| crystal | symmetry | system | method | result |
|---|---|---|---|---|
| ZnGa2Se2S2 | P-42m | 2 + 2 superlattice | PET-OMAD-S (machine-learned potential) | mean atomic volume 22 Å³/atom |
| Mn6CoNi | P-6m2 | 1 + 1 superlattice | MACE-MPA-0 (machine-learned potential) | mean atomic volume 11 Å³/atom |
| Ta2Nb2Mn3Fe | Pmm2 | 4 + 4 superlattice | PBEsol | E_form -0.2 eV atom⁻¹ |
| MnCoN2 | P-4m2 | 4 + 4 superlattice | optB86b-vdW | density of states within about 0.4 eV of the Fermi energy 0.783 states/eV per atom |
| Sc2TaNbN4 | R3m | 1 + 1 superlattice | vdW-DF3-opt1 | density of states within about 0.4 eV of the Fermi energy 0.093 states/eV per atom |
| SrMg2AsP | Cmmm | 1 + 1 superlattice | HSE06 | electron effective mass 0.27 m₀ |
| Ag4PtAu | P-3m1 | 2 + 2 superlattice | PBEsol | density of states within about 0.4 eV of the Fermi energy 0.312 states/eV per atom |
| Te2As2S | - | 2D sheet, two layers, turned 180°, Te over S | rVV10 | bilayer E_bind per unit area 0.416 J m⁻² |